Calculations on LaInAs (P4/nmm) with r2SCAN+rVV10 yield a La 5d orbital occupancy per atom of 2.0, a La 4f orbital occupancy per atom of 0.2, a La 4f-band center vs. E_F (occupied states) of -1.96 eV, an In 5s orbital occupancy per atom of 1.2, an In 5s-band center vs. E_F (occupied states) of -5.38 eV and an In 5p orbital occupancy per atom of 1.8.
Calculations on HfCo4Sn (F-43m) with DFT-r2SCAN yield a Hf 5d orbital occupancy per atom of 3.3, a Hf 5d-band center vs. E_F (occupied states) of -3.09 eV, a Co 3d orbital occupancy per atom of 7.8, a Co 3d-band center vs. E_F (occupied states) of -2.67 eV, a Sn 5s orbital occupancy per atom of 1.3 and a Sn 5s-band center vs. E_F (occupied states) of -8.98 eV.